First-principles data

When a neutral Y vacancy defect (next to 3 S and 3 Se) in PtY8Se3S4 (space group No. 166) (64-atom cell) is calculated with r2SCAN, the mean outward displacement of first-shell atoms from the defect site is 0.005 Å and the largest displacement of a host atom is 0.077 Å.

When neutral antisite Zn on the Co sublattice in Sn4ZnCo2 (space group No. 166) (28-atom cell) is calculated with GAM, the average DOS within approximately ±0.4 eV of the Fermi level is 0.486 states/eV per atom.

When a neutral Mn-on-P antisite in Ag3MnP2O8 (space group P-1) (42-atom cell) is calculated with HSE06, the mean outward displacement of first-shell atoms from the defect site is 0.140 Å and the largest displacement of a host atom is 0.183 Å.

When VHfO4 (space group No. 26) is calculated with PET-OMat-S (machine-learned potential), the Debye temperature Θ_D from the average sound velocity is 296.7 K.

When a two-dimensional crystal of PtTiSe4 (space group No. 12) (1 layer) is calculated with r²SCAN+D3(BJ), the electron affinity χ is 4.81 eV.

We ran PBEsol on a neutral Cu interstitial in CdHg4ZnS6 (space group Cm) (36-atom cell) and found that its largest displacement of a host atom is 0.381 Å.

We ran r2SCAN on a neutral Mg vacancy defect (14-fold site) in SnAg2PdMg4 (space group No. 166) (32-atom cell) and found that its average DOS within approximately ±0.4 eV of the Fermi level is 0.284 states/eV per atom.

We ran PBEsol on BiSnAg2Au2 (space group No. 107) and found that its atomic volume is 20.6 Å³ per atom.

When a Hf-for-Ti substitution (site 1 of 2) in Co3Ti (space group No. 12) (1 in 9) is calculated with r2SCAN (remark: doubtful), the average DOS within approximately ±0.4 eV of the Fermi level is 0.862 states/eV per atom, the spin polarisation of the electronic states near the Fermi level is -74.89 %, the total spin moment per cell is 26.87 μB and the maximum spin magnetic moment on a single atom is 1.506 μB.

When the (010) facet of In2IrLa (space group No. 63) (15.3 Å film) is calculated with HSE06, the average DOS within approximately ±0.2 eV of the Fermi level is 0.440 states/eV per atom.

When Pt2LaSi2 (space group No. 69) is calculated with r²SCAN+SOC (remark: doubtful: it relaxed to a cell whose proportions differ from the given one's by over 8%), the atomic volume is 18.2 Å³ per atom.

When the (11-20) facet of ZnPdSr2 (space group No. 160) (6.6 Å film) is calculated with PBEsol, the average DOS within approximately ±0.2 eV of the Fermi level is 0.645 states/eV per atom.